Calculated properties

When vanadium(II) oxide (Cmcm) is calculated with r²SCAN+U, the theoretical smallest valence-to-conduction band separation at the same k-point is 2.54 eV.